Computed values

Ca3Zn2In3 [Cmcm] by r2SCAN -> average Bader volume per Ca atom 15.9 Å^3, average Bader volume per Zn atom 25.1 Å^3, average Bader volume per In atom 35.6 Å^3
Ta2PdPt9 [P4/mmm] by r2SCAN -> average Bader volume per Ta atom 11.6 Å^3, average Bader volume per Pd atom 14.4 Å^3, average Bader volume per Pt atom 16.5 Å^3
SrIrSn2Ge [I4mm] by r2SCAN -> average Bader volume per Sr atom 19.5 Å^3, average Bader volume per Ir atom 27.5 Å^3, average Bader volume per Sn atom 24.3 Å^3, average Bader volume per Ge atom 23.9 Å^3
Bi2NiMnO6 [R3] by r2SCAN+U -> average Bader volume per Bi atom 17.0 Å^3, average Bader volume per Ni atom 8.4 Å^3, average Bader volume per Mn atom 6.7 Å^3, average Bader volume per O atom 11.5 Å^3
CaAu6Zn6 [P6/mmm] by r2SCAN -> average Bader volume per Ca atom 12.5 Å^3, average Bader volume per Au atom 22.0 Å^3, average Bader volume per Zn atom 12.2 Å^3
SrCmVO4 [Aem2] by r2SCAN+U -> average Bader volume per Sr atom 15.8 Å^3, average QTAIM atomic volume of Cm 17.5 Å^3, average Bader volume per V atom 7.5 Å^3, average Bader volume per O atom 13.0 Å^3
C15H12N2O [P-1] by r2SCAN+rVV10 -> average Bader volume per C atom 10.2 Å^3, average Bader volume per H atom 6.7 Å^3, average Bader volume per O atom 14.1 Å^3, average Bader volume per N atom 15.5 Å^3
La3RhPt2In3 [P-62m] by r2SCAN -> average Bader volume per La atom 21.9 Å^3, average Bader volume per Rh atom 23.1 Å^3, average Bader volume per Pt atom 28.6 Å^3, average Bader volume per In atom 22.8 Å^3
Mg2Zn2As3 [C2/m] by r2SCAN -> average Bader volume per Mg atom 6.6 Å^3, average Bader volume per Zn atom 14.6 Å^3, average Bader volume per As atom 31.4 Å^3
K2SnO2 [P2_12_12_1] by r2SCAN -> average Bader volume per K atom 21.1 Å^3, average Bader volume per Sn atom 31.0 Å^3, average Bader volume per O atom 17.7 Å^3
K3CaNp2O9 [P3m1] by r2SCAN+U -> average Bader volume per K atom 18.6 Å^3, average Bader volume per Ca atom 11.6 Å^3, average Bader volume per Np atom 13.6 Å^3, average Bader volume per O atom 15.5 Å^3
Eu2TeF2 [I4/mmm] by r2SCAN -> average Bader volume per Eu atom 19.6 Å^3, average Bader volume per Te atom 43.9 Å^3, average Bader volume per F atom 13.8 Å^3
Zr2Rh2Au [P4/mbm] by r2SCAN -> average Bader volume per Zr atom 13.2 Å^3, average Bader volume per Rh atom 20.0 Å^3, average Bader volume per Au atom 23.2 Å^3
Sr2NiPd3As4 [P-4m2] by r2SCAN -> average Bader volume per Sr atom 18.0 Å^3, average Bader volume per Ni atom 15.2 Å^3, average Bader volume per Pd atom 19.8 Å^3, average Bader volume per As atom 21.0 Å^3
SrAg2Zn4 [I4/mmm] by r2SCAN -> average Bader volume per Sr atom 18.0 Å^3, average Bader volume per Ag atom 20.1 Å^3, average Bader volume per Zn atom 17.4 Å^3
C20H28Ag2N4O10S2 [P-1] by r2SCAN+rVV10 -> average Bader volume per Ag atom 19.6 Å^3, average Bader volume per C atom 10.4 Å^3, average Bader volume per O atom 16.6 Å^3, average Bader volume per N atom 9.8 Å^3, average Bader volume per H atom 4.9 Å^3, average Bader volume per S atom 19.5 Å^3